Simulation summary

According to WC, Hf$_4$TiCN$_4$ (I4/m, no. 87) has a DOS near E$_F$ (about ±0.4 eV) of 0.312 states/eV per atom. At the PBEsol level, a neutral Sc antisite on the Co site in ScCoIn$_5$ (P4/mmm, no. 123) (periodic cell with 28 atoms) shows a DOS near E$_F$ (about ±0.4 eV) of 0.527 states/eV per atom. According to HSEsol, MgPt$_2$Ga (I4/mmm, no. 139) has a DOS near E$_F$ (about ±0.4 eV) of 0.192 states/eV per atom. At the PBEsol level, Co incorporated on the Pt sublattice (4-fold site) in Ca$_2$TiPt$_3$Si$_4$ (C222, no. 21) (on 1 of 9 sublattice sites) shows a DOS near E$_F$ (about ±0.4 eV) of 0.539 states/eV per atom.